First-principles data

* Ir2LaB2C (space group I4/mmm, no. 139), geometry optimized at the r²SCAN level: GGA-PBEsol areal ballistic conductance for transport normal to the (001) plane 0.496 ×10¹⁵ S/m², areal ballistic conductance for transport normal to the (100) plane 0.639 ×10¹⁵ S/m², areal ballistic conductance for transport normal to the (110) plane 0.625 ×10¹⁵ S/m², areal ballistic conductance for transport normal to the (101) plane 0.621 ×10¹⁵ S/m², areal ballistic conductance for transport normal to the (111) plane 0.619 ×10¹⁵ S/m²
* Pd3Si (space group Pnma, no. 62), relaxed using the r2SCAN functional, c the shortest axis and b the longest: r²SCAN areal ballistic conductance for transport normal to the (001) plane 0.216 ×10¹⁵ S/m², areal ballistic conductance for transport normal to the (100) plane 0.235 ×10¹⁵ S/m², areal ballistic conductance for transport normal to the (010) plane 0.262 ×10¹⁵ S/m², areal ballistic conductance for transport normal to the (110) plane 0.249 ×10¹⁵ S/m², areal ballistic conductance for transport normal to the (101) plane 0.238 ×10¹⁵ S/m², areal ballistic conductance for transport normal to the (011) plane 0.237 ×10¹⁵ S/m²
* C15 YAl2, geometry optimized at the r²SCAN level: HSE areal ballistic conductance for transport normal to the (001) plane 0.403 ×10¹⁵ S/m², areal ballistic conductance for transport normal to the (110) plane 0.413 ×10¹⁵ S/m², areal ballistic conductance for transport normal to the (111) plane 0.408 ×10¹⁵ S/m²
* LuAg2 (space group I4/mmm), r2SCAN structure: r²SCAN areal ballistic conductance for transport normal to the (001) plane 0.437 ×10¹⁵ S/m², areal ballistic conductance for transport normal to the (100) plane 0.449 ×10¹⁵ S/m², areal ballistic conductance for transport normal to the (110) plane 0.488 ×10¹⁵ S/m², areal ballistic conductance for transport normal to the (101) plane 0.462 ×10¹⁵ S/m², areal ballistic conductance for transport normal to the (111) plane 0.480 ×10¹⁵ S/m²
* cubic Laves phase LuAl2 (space group Fd-3m, no. 227): HSE (remark: not checked against measurements) areal ballistic conductance for transport normal to the (001) plane 0.506 ×10¹⁵ S/m², areal ballistic conductance for transport normal to the (110) plane 0.521 ×10¹⁵ S/m², areal ballistic conductance for transport normal to the (111) plane 0.524 ×10¹⁵ S/m², average Sharvin conductance per unit area over all plane orientations 0.519 ×10¹⁵ S/m²
* V2B3 (space group Cmcm): TASK (remark: not checked against measurements) areal ballistic conductance for transport normal to the (001) plane 0.853 ×10¹⁵ S/m², areal ballistic conductance for transport normal to the (100) plane 0.752 ×10¹⁵ S/m², areal ballistic conductance for transport normal to the (010) plane 0.612 ×10¹⁵ S/m², areal ballistic conductance for transport normal to the (110) plane 0.748 ×10¹⁵ S/m², areal ballistic conductance for transport normal to the (101) plane 0.765 ×10¹⁵ S/m², areal ballistic conductance for transport normal to the (011) plane 0.849 ×10¹⁵ S/m²
* Mo5Ge3C (space group P63/mcm, no. 193), geometry optimized at the r²SCAN level: HSE areal ballistic conductance for transport normal to the (0001) plane 0.703 ×10¹⁵ S/m², areal ballistic conductance for transport normal to the (10-10) plane 0.303 ×10¹⁵ S/m², areal ballistic conductance for transport normal to the (11-20) plane 0.309 ×10¹⁵ S/m², areal ballistic conductance for transport normal to the (10-11) plane 0.567 ×10¹⁵ S/m²
* face-centered cubic lead, geometry optimized at the r²SCAN level: r²SCAN areal ballistic conductance for transport normal to the (001) plane 0.961 ×10¹⁵ S/m², areal ballistic conductance for transport normal to the (110) plane 0.870 ×10¹⁵ S/m², areal ballistic conductance for transport normal to the (111) plane 0.918 ×10¹⁵ S/m²
* anti-ThCr2Si2-type BiLa2O2, geometry optimized at the r²SCAN level: LAK areal ballistic conductance for transport normal to the (001) plane 0.00838 ×10¹⁵ S/m², areal ballistic conductance for transport normal to the (100) plane 0.282 ×10¹⁵ S/m², areal ballistic conductance for transport normal to the (110) plane 0.367 ×10¹⁵ S/m², areal ballistic conductance for transport normal to the (101) plane 0.271 ×10¹⁵ S/m², areal ballistic conductance for transport normal to the (111) plane 0.359 ×10¹⁵ S/m²
* Sc2Pt3Si2 (space group Pbam), r2SCAN structure, axes c < a < b: HSE areal ballistic conductance for transport normal to the (111) plane 0.117 ×10¹⁵ S/m²
* NiMoP8 (space group P-31c, no. 163), geometry optimized at the r²SCAN level: r²SCAN + spin-orbit coupling areal ballistic conductance for transport normal to the (0001) plane 0.110 ×10¹⁵ S/m², areal ballistic conductance for transport normal to the (10-10) plane 0.0777 ×10¹⁵ S/m², areal ballistic conductance for transport normal to the (11-20) plane 0.0796 ×10¹⁵ S/m², areal ballistic conductance for transport normal to the (10-11) plane 0.0890 ×10¹⁵ S/m²
* cubic Laves phase LaAl2, geometry optimized at the r²SCAN level: r²SCAN areal ballistic conductance for transport normal to the (001) plane 0.455 ×10¹⁵ S/m², areal ballistic conductance for transport normal to the (110) plane 0.449 ×10¹⁵ S/m², areal ballistic conductance for transport normal to the (111) plane 0.455 ×10¹⁵ S/m²